At the r2SCAN+U level, Co3 Mn7 O11 [No. 4] (remark: the magnetic order is undecided) shows a magnetic moment per atom of 0.3 μB per atom.

At the r2SCANh level, Bi1 S3 Sc1 [No. 62] shows a magnetic moment per atom of 0.0 μB per atom.

At the r2SCAN level, N2 Ta1 Y1 [No. 194] shows a magnetic moment per atom of 0.0 μB per atom.

According to r2SCAN+rVV10, Rb11Bi5O12 [Cm] has a magnetic moment per atom of 0.0 μB per atom.

According to r2SCAN, Ga1 Li2 Mg1 [No. 166] has a magnetic moment per atom of 0.0 μB per atom.

According to r2SCAN, BiSc2Te2 [R-3m] has a magnetic moment per atom of 0.0 μB per atom.

According to r2SCAN, Cs2 Hf6 O13 [No. 12] has a magnetic moment per atom of 0.0 μB per atom.

At the r2SCAN+rVV10 level, Cs2 Hg2 Mg1 Te4 [No. 23] shows a magnetic moment per atom of 0.0 μB per atom.

At the r2SCAN level, C1 Ca1 Cd1 Pd6 [No. 216] shows a magnetic moment per atom of 0.0 μB per atom.

According to HSE06, Cs1 I2 Lu1 O3 Se1 [No. 11] has a magnetic moment per atom of 0.0 μB per atom.

At the r2SCAN level, Os1 Ta3 [No. 123] shows a magnetic moment per atom of 0.0 μB per atom.

According to r2SCAN, Ag1 As1 Ga2 P4 Si2 [No. 5] has a magnetic moment per atom of 0.0 μB per atom.